We ran GGA-PBEsol on trigonal SnGe$_2$SeTe$_2$ [P3m1] and found that its G$_H$ is 28.78 GPa, its Young's modulus E in the Hill approximation is 71.04 GPa, its elastic constant C$_{11}$ is 100.0 GPa, its elastic constant C$_{12}$ is 21.71 GPa and its elastic constant C$_{13}$ is 29.28 GPa.
When rhombohedral InGaSeTe [R3m] is calculated with PET-OMAD-S+D3(BJ) (machine-learned potential), the G$_H$ is 20.09 GPa, the Young's modulus E in the Hill approximation is 50.50 GPa, the elastic constant C$_{11}$ is 74.11 GPa, the elastic constant C$_{12}$ is 24.33 GPa, the elastic constant C$_{13}$ is 16.71 GPa and the elastic constant C$_{33}$ is 53.40 GPa.
When tetragonal Pb$_2$MoWO$_8$ [I$\bar{4}$] is calculated with PET-OMat-S (machine-learned potential), the G$_H$ is 22.86 GPa, the Young's modulus E in the Hill approximation is 61.48 GPa, the highest zone-center phonon frequency of the computed cell is 853.4 cm-1, the mixing enthalpy with respect to I41/a PbWO$_4$ and I41/a PbMoO$_4$ is 0.491 meV atom⁻¹, the Voigt-Reuss-Hill Poisson ratio ν$_{VRH}$ is 0.345 and the polycrystalline longitudinal elastic wave velocity v$_l$ is 3.641 km s⁻¹.
We ran PET-OMat-S (machine-learned potential) on orthorhombic Ta$_2$NbWMo$_2$ [Cmm2] and found that its G$_H$ is 62.98 GPa, its Young's modulus E in the Hill approximation is 172.7 GPa, its Voigt-Reuss-Hill Poisson ratio ν$_{VRH}$ is 0.371, its polycrystalline longitudinal elastic wave velocity v$_l$ is 4.760 km s⁻¹, its S-wave velocity of the polycrystalline material is 2.156 km s⁻¹ and its elastic Debye temperature θ$_D$ is 281.7 K.
We ran SevenNet-l3i5 (machine-learned potential) on monoclinic SnPb$_2$SiO$_8$ [P2] and found that its G$_H$ is 53.69 GPa, its Young's modulus E in the Hill approximation is 143.6 GPa, its highest zone-center phonon frequency of the computed cell is 646.8 cm-1, its Voigt-Reuss-Hill Poisson ratio ν$_{VRH}$ is 0.337, its polycrystalline longitudinal elastic wave velocity v$_l$ is 5.288 km s⁻¹ and its S-wave velocity of the polycrystalline material is 2.621 km s⁻¹.
We ran PET-OMAD-S+D3(BJ) (machine-learned potential) on rhombohedral Y$_2$Al$_5$InN$_8$ [R$\bar{3}$m] and found that its G$_H$ is 145.3 GPa, its Young's modulus E in the Hill approximation is 355.2 GPa, its elastic constant C$_{11}$ is 436.0 GPa, its elastic constant C$_{12}$ is 162.9 GPa, its elastic constant C$_{13}$ is 50.78 GPa and its elastic constant C$_{33}$ is 518.3 GPa.
We ran PET-OMat-S (machine-learned potential) on trigonal Co$_3$Al$_2$Fe [P$\bar{3}$m1] and found that its G$_H$ is 100.0 GPa, its Young's modulus E in the Hill approximation is 253.4 GPa, its highest zone-center phonon frequency of the computed cell is 354.4 cm-1, its mixing enthalpy with respect to Pm$\bar{3}$m CoAl and Pm$\bar{3}$m CoFe is -4.143 meV atom⁻¹, its Voigt-Reuss-Hill Poisson ratio ν$_{VRH}$ is 0.267 and its polycrystalline longitudinal elastic wave velocity v$_l$ is 6.774 km s⁻¹.
We ran PET-OMAD-S (machine-learned potential) on rhombohedral Y$_2$ScAlN$_4$ [R3m] and found that its G$_H$ is 114.5 GPa, its Young's modulus E in the Hill approximation is 284.8 GPa, its elastic constant C$_{11}$ is 340.8 GPa, its elastic constant C$_{12}$ is 124.3 GPa, its elastic constant C$_{13}$ is 87.29 GPa and its elastic constant C$_{33}$ is 390.0 GPa.
When trigonal Hf$_3$MoW$_2$N$_6$ [P3] is calculated with MACE-MPA-0 (machine-learned potential), the G$_H$ is 41.98 GPa, the Young's modulus E in the Hill approximation is 119.3 GPa, the highest zone-center phonon frequency of the computed cell is 520.1 cm-1, the mixing enthalpy with respect to P$\bar{6}$ HfWN$_2$ and P$\bar{6}$ HfMoN$_2$ is -3.733 meV atom⁻¹ and the Voigt-Reuss-Hill Poisson ratio ν$_{VRH}$ is 0.421.
When rhombohedral ordered InSe$_{0.5}$S$_{0.5}$ [R3m] is calculated with MACE-MPA-0+D3(BJ) (machine-learned potential), the G$_H$ is 15.44 GPa, the Young's modulus E in the Hill approximation is 38.84 GPa, the elastic constant C$_{11}$ is 73.60 GPa, the elastic constant C$_{12}$ is 28.27 GPa, the elastic constant C$_{13}$ is 8.50 GPa and the elastic constant C$_{33}$ is 31.91 GPa.
We ran SevenNet-0 (machine-learned potential) on tetragonal ordered Mo$_{2.5}$W$_{0.5}$Re [P$\bar{4}$m2] and found that its G$_H$ is 79.66 GPa, its Young's modulus E in the Hill approximation is 220.8 GPa, its highest zone-center phonon frequency of the computed cell is 279.0 cm-1, its mixing enthalpy with respect to Pm$\bar{3}$n W$_3$Re and Pm$\bar{3}$n Mo$_3$Re is -12.72 meV atom⁻¹, its Voigt-Reuss-Hill Poisson ratio ν$_{VRH}$ is 0.386 and its polycrystalline longitudinal elastic wave velocity v$_l$ is 5.617 km s⁻¹.
When LiSrAlIn2P4 [P-42m] is calculated with PET-OMat-S (machine-learned potential), the G$_H$ is 14.82 GPa, the Young's modulus E in the Hill approximation is 40.45 GPa, the highest zone-center phonon frequency of the computed cell is 437.2 cm-1, the Voigt-Reuss-Hill Poisson ratio ν$_{VRH}$ is 0.365, the polycrystalline longitudinal elastic wave velocity v$_l$ is 4.487 km s⁻¹ and the S-wave velocity of the polycrystalline material is 2.071 km s⁻¹.